Crystal; Case; Theory; Remark; Result
amorphous InGaZnO4 (cooled at 3 K/ps); "O atom (bonded to 1 In and 2 Ga; 3.71 Å from the defect) at interstitial H (charge -1; as a hydroxyl; nearest metals Ga at 2.4 Å, In at 2.5 Å, Zn at 2.6 Å, In at 2.6 Å and Ga at 3.5 Å)"; LAK on r2SCAN geometries; "such values missed their lab check; a learned potential made the glass; metals trap two of the electrons, and in HSE06 such forms are almost never as stable as charge +1; includes a lasting rearrangement of the glass"; nuclear quadrupole coupling constant C_Q of ¹⁷O 5.63 MHz
amorphous gallium zinc oxide with an atomic Ga:Zn ratio of 5:1; "O atom (bonded to 2 Ga and 1 Zn; 3.11 Å from the defect) at an O vacancy (charge +2; the missing O was bonded to 3 Ga and 1 Zn; nearest metals Ga at 2.1 Å, Ga at 2.3 Å, Ga at 2.8 Å, Zn at 2.9 Å and Ga at 3.1 Å)"; HSE06 on r2SCAN geometries; "such values missed their lab check; a learned potential made the glass; includes a lasting rearrangement of the glass; the sign means little, as η is near 1"; nuclear quadrupole coupling constant C_Q of ¹⁷O -6.29 MHz
amorphous In-Ga-Zn oxide (In:Ga:Zn = 1:1:2); "O atom (bonded to 2 Ga and 1 Zn; 2.98 Å from the defect) at interstitial H (charge -1; as a hydroxyl; nearest metals Ga at 2.3 Å, Zn at 2.4 Å, Zn at 2.5 Å, Ga at 2.6 Å and In at 2.8 Å)"; r²SCAN; "such values missed their lab check; a learned potential made the glass; metals trap two of the electrons, and in HSE06 such forms are almost never as stable as charge +1; includes a lasting rearrangement of the glass"; "nuclear quadrupole coupling constant C_Q of ¹⁷O -4.32 MHz; EFG asymmetry parameter η 0.89"
amorphous indium zinc oxide with an atomic In:Zn ratio of 1:2; "O atom (neighbours Zn at 2.09 Å (which has 4 O), In at 2.12 Å (5 O), Zn at 2.12 Å (4 O), In at 2.14 Å (6 O); 2.45 Å from the defect) at an O vacancy holding one H (charge +1; as H on metal; the missing O was bonded to 1 In and 2 Zn; nearest metals Zn at 1.9 Å, In at 2.0 Å, Zn at 2.0 Å, In at 3.2 Å and Zn at 3.3 Å)"; r²SCAN; "such values missed their lab check; a learned potential made the glass"; "nuclear quadrupole coupling constant C_Q of ¹⁷O 2.01 MHz; EFG asymmetry parameter η 0.81"
Ga₂O₃ with an amorphous structure; "O atom (of a hydroxyl; neighbours Ga at 1.92 Å (which has 5 O), Ga at 1.99 Å (6 O); H at 0.972 Å; 0.97 Å from the defect) at interstitial H (charge -1; as a hydroxyl; nearest metals Ga at 2.3 Å, Ga at 2.5 Å, Ga at 2.6 Å, Ga at 2.9 Å and Ga at 3.2 Å)"; r²SCAN; "such values missed their lab check; a learned potential made the glass; metals trap two of the electrons, and in HSE06 such forms are almost never as stable as charge +1; includes a lasting rearrangement of the glass"; "nuclear quadrupole coupling constant C_Q of ¹⁷O -6.84 MHz; EFG asymmetry parameter η 0.51"
amorphous mixed oxide of indium, gallium and zinc in the atomic proportions 3:1:2; "O atom (bonded to 2 In and 1 Ga; 3.18 Å from the defect) at interstitial H (charge +1; as a hydroxyl; nearest metals Zn at 2.5 Å, In at 2.7 Å, Ga at 2.8 Å, Ga at 3.0 Å and In at 3.1 Å)"; LAK on r2SCAN geometries; "such values missed their lab check; a learned potential made the glass; the structure isn't a minimum in HSE06"; nuclear quadrupole coupling constant C_Q of ¹⁷O 5.45 MHz
amorphous indium gallium oxide with an atomic In:Ga ratio of 1:1; "O atom (bonded to 3 In and 1 Ga; to 2 In and 1 Ga without the defect; 2.98 Å from the defect) at an O vacancy holding two H (charge 0; as two H on metals; the missing O was bonded to 1 In and 2 Ga; nearest metals Ga at 1.9 Å, Ga at 2.0 Å, In at 2.2 Å, In at 3.2 Å and Ga at 3.2 Å)"; HSE06 on r2SCAN geometries; "such values missed their lab check; a learned potential made the glass"; nuclear quadrupole coupling constant C_Q of ¹⁷O 2.35 MHz
amorphous mixed oxide of indium, gallium and zinc in the atomic proportions 1:3:6; "O atom (bonded to 1 Ga and 2 Zn; 3.56 Å from the defect) at interstitial H (charge -1; as a hydroxyl; nearest metals Ga at 2.4 Å, Zn at 2.5 Å, Zn at 2.6 Å, Zn at 2.7 Å and Ga at 2.9 Å)"; HSE06 on r2SCAN geometries; "such values missed their lab check; a learned potential made the glass; metals trap two of the electrons, and in HSE06 such forms are almost never as stable as charge +1; includes a lasting rearrangement of the glass; the sign means little, as η is near 1"; nuclear quadrupole coupling constant C_Q of ¹⁷O -4.94 MHz
amorphous mixed oxide of indium, gallium and zinc in the atomic proportions 2:1:2; "O atom (bonded to 2 In and 1 Ga; 3.39 Å from the defect) at an O vacancy holding one H (charge -1; as H on metal; the missing O was bonded to 1 In, 1 Ga and 1 Zn; nearest metals Ga at 1.9 Å, Zn at 1.9 Å, In at 2.2 Å, In at 3.5 Å and Ga at 3.5 Å)"; LAK on r2SCAN geometries; "such values missed their lab check; a learned potential made the glass; it may ionize in a larger cell; metals trap two of the electrons, and in HSE06 such forms are almost never as stable as charge +1"; nuclear quadrupole coupling constant C_Q of ¹⁷O 5.13 MHz
amorphous mixed oxide of indium, gallium and zinc in the atomic proportions 1:2:1; "O atom (bonded to 2 Ga and 1 Zn; 3.28 Å from the defect) at an O vacancy (charge +2; the missing O was bonded to 2 Ga and 1 Zn; nearest metals Zn at 2.2 Å, Ga at 2.3 Å, Ga at 2.3 Å, Ga at 3.0 Å and Ga at 3.2 Å)"; HSE06 on r2SCAN geometries; "such values missed their lab check; a learned potential made the glass"; nuclear quadrupole coupling constant C_Q of ¹⁷O 5.22 MHz
amorphous mixed oxide of indium, gallium and zinc in the atomic proportions 4:2:3; "O atom (bonded to 3 In and 1 Zn; 3.46 Å from the defect) at an O vacancy (charge 0; the missing O was bonded to 3 In; nearest metals In at 1.6 Å, In at 2.0 Å, In at 2.2 Å, Ga at 3.0 Å and Zn at 3.2 Å)"; HSE06 on r2SCAN geometries; "such values missed their lab check; a learned potential made the glass"; nuclear quadrupole coupling constant C_Q of ¹⁷O -4.27 MHz
amorphous indium zinc oxide with an atomic In:Zn ratio of 1:3; O atom (bonded to 2 In and 3 Zn at 2.00 to 2.39 Å), defect-free, quenched sample 2; r²SCAN; "such values missed their lab check; a learned potential made the glass"; "nuclear quadrupole coupling constant C_Q of ¹⁷O -2.44 MHz; EFG asymmetry parameter η 0.81"
amorphous mixed oxide of indium, gallium and zinc in the atomic proportions 1:1:4; O atom (bonded to 1 In, 1 Ga and 2 Zn at 1.87 to 2.32 Å), defect-free, quenched sample 1; HSE06 on r2SCAN geometries; "such values missed their lab check; a learned potential made the glass"; nuclear quadrupole coupling constant C_Q of ¹⁷O 1.68 MHz
amorphous gallium zinc oxide with an atomic Ga:Zn ratio of 1:2; O atom (bonded to 1 Ga and 2 Zn at 1.81 to 1.99 Å), defect-free, quenched sample 2; r2SCAN with semicore states; "such values missed their lab check; a learned potential made the glass; the sign means little, as η is near 1"; nuclear quadrupole coupling constant C_Q of ¹⁷O -2.98 MHz
amorphous In-Ga-Zn oxide (In:Ga:Zn = 2:1:1); "O atom (bonded to 2 In and 1 Ga; 2.97 Å from the defect) at an O vacancy holding one H (charge -1; as H on metal; the missing O was bonded to 1 In, 1 Ga and 1 Zn; nearest metals In at 2.2 Å, In at 2.6 Å, Ga at 3.3 Å, Zn at 3.6 Å and Ga at 3.8 Å)"; HSE06 on r2SCAN geometries; "such values missed their lab check; a learned potential made the glass; it may ionize in a larger cell; metals trap two of the electrons, and in HSE06 such forms are almost never as stable as charge +1; includes a lasting rearrangement of the glass"; nuclear quadrupole coupling constant C_Q of ¹⁷O 5.97 MHz
In₂O₃ with an amorphous structure; O atom (bonded to 3 In at 2.03 to 2.13 Å) (the highest in coupling of 3 such), defect-free, quenched sample 4; LAK on r2SCAN geometries; "such values missed their lab check; a learned potential made the glass"; nuclear quadrupole coupling constant C_Q of ¹⁷O 5.54 MHz
amorphous In-Ga-Zn oxide (In:Ga:Zn = 2:2:1); O atom (bonded to 2 In, 1 Ga and 1 Zn at 1.93 to 2.15 Å), defect-free, quenched sample 3; r2SCAN with semicore states; "such values missed their lab check; a learned potential made the glass"; nuclear quadrupole coupling constant C_Q of ¹⁷O 2.70 MHz
amorphous mixed oxide of indium, gallium and zinc in the atomic proportions 10:1:1; "O atom (bonded to 2 In and 1 Ga; 3.88 Å from the defect) at an O vacancy holding two H (charge 0; as two H on metals; the missing O was bonded to 3 In; nearest metals In at 1.7 Å, In at 2.3 Å, In at 2.3 Å, In at 3.1 Å and In at 3.6 Å)"; r²SCAN; "such values missed their lab check; a learned potential made the glass"; "nuclear quadrupole coupling constant C_Q of ¹⁷O 5.84 MHz; EFG asymmetry parameter η 0.23"
amorphous mixed oxide of indium, gallium and zinc in the atomic proportions 3:1:1; "O atom (bonded to 2 In and 2 Zn; 3.73 Å from the defect) at interstitial H (charge -1; as a hydroxyl; nearest metals In at 2.7 Å, In at 2.8 Å, In at 2.9 Å, Ga at 2.9 Å and Zn at 3.1 Å)"; r²SCAN; "such values missed their lab check; a learned potential made the glass; it may ionize in a larger cell; metals trap two of the electrons, and in HSE06 such forms are almost never as stable as charge +1; includes a lasting rearrangement of the glass"; "nuclear quadrupole coupling constant C_Q of ¹⁷O 2.84 MHz; EFG asymmetry parameter η 0.73"
amorphous indium gallium oxide with an atomic In:Ga ratio of 1:2; "O atom (bonded to 2 In and 1 Ga; to 2 In and 2 Ga without the defect; 3.42 Å from the defect) at an O vacancy (charge +2; the missing O was bonded to 1 In and 2 Ga; nearest metals In at 1.9 Å, Ga at 2.0 Å, Ga at 2.1 Å, In at 3.3 Å and In at 3.4 Å)"; HSE06 on r2SCAN geometries; "such values missed their lab check; a learned potential made the glass; includes a lasting rearrangement of the glass"; nuclear quadrupole coupling constant C_Q of ¹⁷O 3.80 MHz
amorphous mixed oxide of indium, gallium and zinc in the atomic proportions 1:4:1; O atom (bonded to 2 In and 1 Ga at 1.85 to 2.17 Å), defect-free, quenched sample 1; HSE06 on r2SCAN geometries; "such values missed their lab check; a learned potential made the glass"; nuclear quadrupole coupling constant C_Q of ¹⁷O 6.11 MHz
amorphous indium zinc oxide with an atomic In:Zn ratio of 1:1; "O atom (bonded to 1 In and 2 Zn; 2.26 Å from the defect) at interstitial H (charge -1; as a hydroxyl; nearest metals In at 2.6 Å, In at 2.7 Å, In at 2.7 Å, Zn at 2.9 Å and Zn at 3.1 Å)"; HSE06 on r2SCAN geometries; "such values missed their lab check; a learned potential made the glass; metals trap two of the electrons, and in HSE06 such forms are almost never as stable as charge +1; includes a lasting rearrangement of the glass"; nuclear quadrupole coupling constant C_Q of ¹⁷O -3.40 MHz
amorphous In-Ga-Zn oxide (In:Ga:Zn = 4:1:1); "O atom (bonded to 1 In and 2 Ga; to 2 In and 2 Ga without the defect; 3.56 Å from the defect) at an O vacancy holding two H (charge 0; as two H on metals; the missing O was bonded to 3 In and 1 Ga; nearest metals In at 2.2 Å, In at 2.2 Å, In at 2.2 Å, Ga at 2.3 Å and In at 3.1 Å)"; LAK on r2SCAN geometries; "such values missed their lab check; a learned potential made the glass"; nuclear quadrupole coupling constant C_Q of ¹⁷O 4.27 MHz
amorphous In-Ga-Zn oxide (In:Ga:Zn = 2:1:3); O atom (bonded to 2 In and 2 Zn at 1.96 to 2.51 Å), defect-free, quenched sample 2; LAK on r2SCAN geometries; "such values missed their lab check; a learned potential made the glass; the sign means little, as η is near 1"; nuclear quadrupole coupling constant C_Q of ¹⁷O -2.88 MHz